{"compound": "CsAlTe2", "space_group": "C2/c, No. 15", "system": "(001)-oriented surface, 11.9 Å film", "method": "DFT-HSE06", "calculated energy band gap [eV]": 3.05}
{"compound": "Zr4CuSe4S4", "space_group": "F-43m, No. 216", "method": "HSEsol", "calculated energy band gap [eV]": 0.00}
{"compound": "Ta3In", "space_group": "P4/mmm, No. 123", "method": "SCAN+rVV10", "calculated energy band gap [eV]": 0.00}
{"compound": "Fe2Co", "space_group": "P-3m1, No. 164", "system": "(10-10)-oriented surface, 3.4 Å film", "method": "DFT-HSE06", "calculated energy band gap [eV]": 0.00}
{"compound": "BaLaTe2", "space_group": "R-3m, No. 166", "system": "(10-10)-oriented surface, 8.0 Å film", "method": "DFT-HSE06", "calculated energy band gap [eV]": 0.00}
{"compound": "Sc2InGa2N5", "space_group": "C2/m, No. 12", "method": "DFT-HSE06", "calculated energy band gap [eV]": 3.18}
{"compound": "Na3Sr2CaSb2Bi", "space_group": "Amm2, No. 38", "system": "(010)-oriented surface, 20.9 Å film", "method": "HISS", "calculated energy band gap [eV]": 1.00}
{"compound": "Ba3Ga4Si2", "space_group": "C2/m", "method": "DFT (LDA)", "calculated energy band gap [eV]": 0.00}
{"compound": "Sr3Ni3Ga4", "space_group": "R3m, No. 160", "system": "(11-20)-oriented surface, 5.1 Å film", "method": "DFT-HSE06", "calculated energy band gap [eV]": 0.00}
{"compound": "Pd6TeSe7", "space_group": "Cm, No. 8", "method": "HSE06+D3(BJ)", "calculated energy band gap [eV]": 0.00}
{"compound": "VSiTe", "space_group": "P4/nmm, No. 129", "system": "two-dimensional structure, 2 layers", "method": "HSE06+D3(BJ)", "calculated energy band gap [eV]": 0.00}
{"compound": "IrCo2Ga", "space_group": "F-43m, No. 216", "method": "DFT-HSE06", "calculated energy band gap [eV]": 0.00}